First-principles data

B3 MgO; DFT (PBEsol); transverse elastic wave velocity in the polycrystal: 4.062 km/s; Debye temperature (elastic): 593.4 K [experiment: MgO (Fm-3m): transverse speed of sound = 6.05 km/s (298 K), Debye temperature = 950 K (calorimetric, from low-temperature heat capacity)]